Simulation summary

1. La$_4$Al$_3$In (space group C2/m): PET-OMAD-S (machine-learned potential) (remark: without LO-TO splitting) highest Γ-point phonon frequency 292 cm-1